{"compound": "VIr2Zn", "space_group": "P4/mmm, no. 123", "method": "GGA-PBEsol", "frequency of the lowest Γ-point optical mode (negative values denote imaginary frequencies) [cm-1]": 88.16}